We ran r²SCAN+rVV10 on a regular Si-Si bond near the interface of SiO2 on Si(001) (model 3) (1.6 Å into the Si from interface 1, total charge 0, reaction: Si-Si + HCl → Si-Cl + H-Si) (remark: one path at one site in one model; more than one step, with one saddle converged; not checked against measurements) and found that its forward barrier height is 1.38 eV and its barrier height for the reverse reaction is 0.90 eV.